Computed values

TiMnSi4 [F222] (double counting: fixed, bands: pbesol, kelvin: 600) was studied in PBEsol+DMFT at 600 K with a fixed double counting, where its magnetic-ion contribution to the states at the poorer edge of the DMFT gap (0 if there is no gap or a wide band sets it) equals 0.00 %.
tetragonal Mn₂FeIr [P4/mmm] was studied in DFT (r2SCAN), where its formation energy equals -0.3 eV per atom.
Within r2SCAN+U, monoclinic La₆Cr₆O₁₇ [C2] is found to have a net magnetization of 0.0 μB per atom.
Within DFT (r2SCAN), monoclinic Si₄CN₄ [P2₁] (ISPIN = 1) is found to have a formation energy of -1.0 eV per atom.
Within r2SCAN+rVV10, trigonal Mg₂SnPBr₃ [P3̄m1] is found to have a volumetric mass density of 4.16 g/cm3, an E_compound − E_competing phases of 23 meV atom⁻¹ and a density of states at the Fermi level of 0.07 per eV per atom.
Within DFT (r2SCAN), monoclinic FeCoAl₃ [P2/m] is found to have a formation energy of -0.3 eV per atom.
trigonal Mn₂InTiTe₅ [P3m1] was studied in r2SCAN+rVV10, where its mean atomic volume equals 30 Å^3/atom.
orthorhombic Ag₂HfVO₅ [Pbcn] was studied in r2SCAN+U, where its net magnetization equals 0.0 μB per atom.
Within DFT (r2SCAN), the (101) surface plane of tetragonal Li₃PO₄ [I4̄2m] (remark: may be polar) is found to have a surface energy σ of 1.6 J m-2.
monoclinic Zr₃N₄ [C2/m] was studied in diffusion Monte Carlo on cohesion (with LDA's fixed nodes, against r2SCAN), where its DMC correction to the cohesive energy equals 0.12 eV per atom.
SrGa2GeN4 [P21] was studied in DFT (r2SCAN), where its volumetric mass density equals 5.65 g/cm3, its E_compound − E_competing phases equals 59 meV atom⁻¹ and its E_coh per atom equals 4.45 eV per atom.
orthorhombic SrHfSnS₅ [Pbam] was studied in DFT (r2SCAN), where its net magnetization equals 0.0 μB per atom.
hexagonal FeCo₄Ir [P6̄m2] was studied in DFT (r2SCAN) (remark: the magnetic order is undecided), where its net magnetization equals 0.0 μB per atom.
Within DFT (r2SCAN), ScZr3N5 [P-1] is found to have a formation energy of -1.8 eV per atom.
triclinic CuAuSeO₄ [P1] was studied in r2SCAN+rVV10, where its calculated Eg equals 0.0 eV.
SrSb2 [P21/m] was studied in HSE06 with spin-orbit coupling, where its calculated Eg equals 0.0 eV.